When the reaction CC(O)CHC(C)O* → CC(O)CHCO* + C* on Mo(111) is calculated with r2SCAN+rVV10//rev-vdW-DF2 (remark: the same calculation in rev-vdW-DF2 missed its lab check), the activation energy from the adsorbed reactant is 0.97 eV. We ran RPBE//rev-vdW-DF2 on the reaction SiF* → F* + Si* on Si/Ti-terminated Ti5Si3(0001) (remark: its magnetic state may differ from rev-vdW-DF2's; the program warned about an electronic state) and found that its activation energy from the adsorbed reactant is 0.28 eV. When the elementary step CH<sub>3</sub>N(CH)CH<sub>3</sub>* + * → CH<sub>3</sub>N(C)CH<sub>3</sub>* + H* on W(110) is calculated with optB88-vdW//rev-vdW-DF2 (remark: the same calculation in rev-vdW-DF2 missed its lab check), the activation energy from the adsorbed reactant is 0.40 eV. We ran RPBE//rev-vdW-DF2 on the reaction Rh(acac)(CO)2* → Rh(CH3C(O)CHC(CH2)O)(CO)2* + H* on Rh(211) (acac: acetylacetonate) and found that its activation energy from the adsorbed reactant is 0.84 eV and its transition-state energy relative to the gas-phase reactant is -0.84 eV. We ran r2SCAN+rVV10//rev-vdW-DF2 on the reaction cyclo[C(CH(CH3)2)CHCH2C(CH3)CHCH]* → cymene* + H* on Ru(10-15) (cymene: p-cymene) (remark: the same calculation in rev-vdW-DF2 missed its lab check) and found that its activation energy from the adsorbed reactant is 0.55 eV. We ran r2SCAN+rVV10//rev-vdW-DF2 on the reaction Co(CH3CH(CH3)NCHCHNC(CH3)CH3)(iPr-dad)* → Co(iPr-dad)* + CH3CH(CH3)NCHCHNC(CH3)CH3* on Al/Co-terminated CoAl(110) (iPr-dad: 1,4-diisopropyl-1,4-diazabutadiene) (remark: the same calculation in rev-vdW-DF2 missed its lab check; the program warned about an electronic state; the energy of spin polarization is rev-vdW-DF2's; the barrier may be far too high, as the path may not begin at the reactant's lowest pose; the slab's lower magnetic state isn't used) and found that its activation energy from the adsorbed reactant is 1.61 eV. When the SiH<sub>3</sub>N(CH<sub>3</sub>)<sub>2</sub>* fragmentation step giving N(CH<sub>3</sub>)<sub>2</sub>* + SiH<sub>3</sub>* on a CoSi(100) slab with an Co/Si mixed termination is calculated with rev-vdW-DF2 (remark: this method missed its lab check; it probably has a faster way to split), the activation energy from the adsorbed reactant is 1.02 eV and the transition-state energy relative to the gas-phase reactant is -1.03 eV. When the reaction AlH(acac)* → Al(acac)* + H* on Al/Rh-terminated RhAl(110) (acac: acetylacetonate) is calculated with rev-vdW-DF2 (remark: this method missed its lab check; an earlier saddle may be higher), the activation energy from the adsorbed reactant is 0.03 eV.